Simulation summary

A (100)-oriented surface of tetragonal Tm2MgGe2 [P4/mbm] (top layer half a plane of Mg, then Ge) was studied in r2SCAN, where its surface energy equals 1.3 J/m².
Within HSE06, a (001)-oriented surface of triclinic BaCoP2O7 [P-1] (top layer BaO, then PO2, from the bulk band edges) is found to have an electron affinity of 1.4 eV.
Within r2SCAN, a (100)-oriented surface of tetragonal Ca2ZnSi2O7 [P-421m] (top layer O, then Ca, from the bulk band edges) is found to have an ionization energy of 7.4 eV.
The vacancy–B complex (v_N–B_Si) in sinoite (Si2N2O) was studied in HSE06 (remark: B_Si–v_N can rearrange into a lower defect; v_N(0) can rearrange into a lower defect; v_N can rearrange into a lower defect), where its binding energy (positive if they attract) (Fermi level at mid-gap) equals 2.80 eV and its binding energy (positive if they attract) (between neutral defects) equals 5.02 eV.
The (021) surface of WRu6Al5 [Cmmm] (ending in half a plane of Al over Ru, Al, Ru, Al, Ru and W) was studied in r2SCAN, where its outer atoms move out from slab middle (Al) equals -0.17 Å.
Antisite Sm on the Cs sublattice in orthorhombic CsSmSiS4 [P212121] (in the growth limit that most favours this defect) was studied in r2SCAN+rVV10 with HSE06 band edges, where its formation energy with Fermi level in mid gap equals 2.25 eV.
A dilute P solute in A15 Nb3Ge [Pm-3n] was studied in r2SCAN (remark: it replaces Ge), where its heat of solution at saturation equals 0.71 eV and its change of volume equals -3.8 Å³ per solute atom.
Within r2SCAN, a (0001)-oriented surface of trigonal WFeP8 [P-31c] (top layer half a plane of Fe, then P) is found to have a tensile surface stress averaged over directions of 1.1 N/m.
A (100)-oriented surface of Fe2AlO4 spinel (top layer half a plane of Fe2O4, then Al) was studied in r2SCAN, where its tensile surface stress averaged over directions equals 0.1 N/m.
Sr vacancy in BaSr3F8 [Pm-3m] was studied in r2SCAN with HSE06 band edges (remark: further charges may be stable), where its transition level above valence band (-1/-2) equals 3.07 eV and its transition level below conduction band (-1/-2) equals 5.56 eV.
Within r2SCAN+rVV10, the (01-1) surface of C18H10Cl8CuF4N2S2 [P-1] (ending in H over Cl, from the bulk band edges) is found to have an electron affinity of 4.4 eV.
Within r2SCAN+rVV10 with HSE06 band edges, S on Se's site in Mg4TeSe2S [P-4m2] (in the growth that favours it most) is found to have a formation energy with Fermi level in mid gap of 0.17 eV.